DFT results

Q: What does rev-vdW-DF2 give for the decomposition of surface-bound CH₃N(CH)CH₃ to surface-bound CH₃N(C)CH₃ and hydrogen adatom on Cu(111)?
A: The C-H distance in the transition state (breaking bond) is 1.54 Å, the magnitude of the transition state's imaginary frequency (rigid slab) is 814 cm-1, the net Bader charge on the adsorbate in the transition state is -0.31 e and the zero-point correction to the forward barrier is -0.17 eV.

Task: estimate the rev-vdW-DF2 result for the elementary step c-(CH₂CHCHCHCHCH)* → C₆H₆* + H* over Ir(111).
Answer: C-H distance in the transition state (breaking bond) 1.50 Å, magnitude of the transition state's imaginary frequency (rigid slab) 803 cm-1, net Bader charge on the adsorbate in the transition state -0.04 e and zero-point correction to the forward barrier -0.13 eV